InAlSn2 in P4/mmm / PET-MAD-S 1.6 (machine-learned potential) / atomic volume 24.2 Å3/atom
HgZn3Se2Te2 in P3m1, +3% uniaxial strain along [11-20] / DFT-PBEsol / atomic volume 26.9 Å3/atom
Na2YSbTe4 in P2/m / DFT-r2SCAN / atomic volume 31.9 Å3/atom
NiSn2 intermetallic in Fm-3m / DFT-PBEsol / atomic volume 19.8 Å3/atom
CaYPtGa in Amm2 / DFT (LDA) (remark: doubtful: it relaxed to a cell whose proportions differ from the given one's by over 8%) / atomic volume 21.8 Å3/atom
TaSi (tantalum silicide) in P213 / LAK / atomic volume 16.1 Å3/atom
Hg5MgS3Se3 in P3m1 / WC / atomic volume 26.8 Å3/atom
Cs2Na3LiAs2 (cesium sodium lithium arsenide) in Pm / DFT-PBEsol / atomic volume 31.4 Å3/atom